Simulation summary

Formula  Space group  Method  Calculated band gap [eV]
BeFeSi  I4mm  r2SCAN0  2.55